First-principles data

Task: estimate the rev-vdW-DF2 result for a free-standing 2D crystal of SnSe.
Answer: valence band maximum below the vacuum level 4.3 eV

Q: What does GGA-PBEsol give for a free-standing 2D crystal of Mo3S4Se2 (remark: doubtful)?
A: The valence band maximum below the vacuum level is 5.5 eV.

Task: estimate the GGA-PBE result for a free-standing 2D crystal of ZrNBr.
Answer: valence band maximum below the vacuum level 6.5 eV

Task: estimate the GGA-PBE result for a free-standing 2D crystal of ordered In0.5Ga0.5S (at the lattice parameters of InGaSe2).
Answer: valence band maximum below the vacuum level 6.1 eV

Q: What does WC give for a free-standing 2D crystal of Hf2ZrS5Se?
A: The valence band maximum below the vacuum level is 6.2 eV.

Q: What does HSE06@PBE give for a free-standing 2D crystal of BN?
A: The valence band maximum below the vacuum level is 6.6 eV.

Q: What does r²SCAN give for a free-standing 2D crystal of BiSb3Se3Te3 (uniaxial strain of +3% in the sheet plane, transverse to the shortest primitive vector, no Poisson relaxation) (remark: doubtful)?
A: The valence band maximum below the vacuum level is 5.7 eV.

Task: estimate the LDA result for a free-standing 2D crystal of Cd2ZnCl6 (biaxial in-plane strain ε = +3.6%).
Answer: valence band maximum below the vacuum level 8.1 eV

Q: What does PW91 give for a sheet of GaHO2?
A: The valence band maximum below the vacuum level is 5.9 eV.

Q: What does GGA-PBEsol give for a free-standing 2D crystal of GaSe?
A: The valence band maximum below the vacuum level is 5.8 eV.

Task: estimate the GGA-PBE result for a free-standing 2D crystal of WSSe (biaxial in-plane strain ε = +0.75%) (remark: doubtful).
Answer: valence band maximum below the vacuum level 5.7 eV

Task: estimate the rev-vdW-DF2 result for a free-standing 2D crystal of GeSb2S4 (remark: doubtful).
Answer: valence band maximum below the vacuum level 6.2 eV